Computed values

* CdMg2S4Zn (space group #121): HSE06 ΔE for the lowest-energy site swap of two unlike atoms 0.02 eV
* MnO3Zr (space group #161): r2SCAN+U ΔE for the lowest-energy site swap of two unlike atoms 0.62 eV
* CdP2Si chalcopyrite: HSE06 ΔE for the lowest-energy site swap of two unlike atoms 2.23 eV
* Pt2Te3 (space group R-3m): r2SCAN+rVV10 ΔE for the lowest-energy site swap of two unlike atoms 2.46 eV
* In2Te (space group #164): r2SCAN+rVV10 ΔE for the lowest-energy site swap of two unlike atoms 0.71 eV
* CuS3Ta (space group #62): r2SCAN+rVV10 ΔE for the lowest-energy site swap of two unlike atoms 2.67 eV
* GeHgTe (space group #156): r2SCAN+rVV10 ΔE for the lowest-energy site swap of two unlike atoms 0.51 eV
* Al4Y3 (space group #71): r2SCAN ΔE for the lowest-energy site swap of two unlike atoms 2.46 eV
* AlCa2Pt2 (space group #15): r2SCAN ΔE for the lowest-energy site swap of two unlike atoms 1.86 eV
* L10 GaMn (space group #123): r2SCAN ΔE for the lowest-energy site swap of two unlike atoms 1.05 eV
* CdNiSc4 (space group #216): r2SCAN ΔE for the lowest-energy site swap of two unlike atoms 0.87 eV
* B2Co9Si4 (space group #121): r2SCAN ΔE for the lowest-energy site swap of two unlike atoms 1.75 eV
* Al2Pd13 (space group #12), elements: metals: r2SCAN ΔE for the lowest-energy site swap of two unlike atoms 0.09 eV
* ordered Cd0.8Zn0.2Te (space group #160): r2SCAN+rVV10 ΔE for the lowest-energy site swap of two unlike atoms -0.20 eV
* BaMn2P2 (space group #139): r2SCAN (remark: another defect is cheaper) ΔE for the lowest-energy site swap of two unlike atoms 6.15 eV
* Ag2InAlSe4 (space group I-4): r2SCAN+rVV10 ΔE for the lowest-energy site swap of two unlike atoms 0.08 eV
* Zr6NiBi2 (space group P-62m): r2SCAN ΔE for the lowest-energy site swap of two unlike atoms 2.10 eV
* Al4Fe3Mn (space group #123), elements: metals: r2SCAN ΔE for the lowest-energy site swap of two unlike atoms 0.09 eV
* MoNi5 (space group #12), elements: metals: r2SCAN ΔE for the lowest-energy site swap of two unlike atoms 0.38 eV
* CaP2Sr2 (space group #36): r2SCAN ΔE for the lowest-energy site swap of two unlike atoms 0.64 eV
* Au2Al (space group Pnnm): r2SCAN ΔE for the lowest-energy site swap of two unlike atoms 0.88 eV
* half-Heusler PtSbY: r2SCAN+rVV10 (remark: another defect is cheaper) ΔE for the lowest-energy site swap of two unlike atoms 5.61 eV
* Co2Mn3 (space group #166): r2SCAN ΔE for the lowest-energy site swap of two unlike atoms 0.49 eV
* KLaTe2 (space group #166): r2SCAN ΔE for the lowest-energy site swap of two unlike atoms 1.36 eV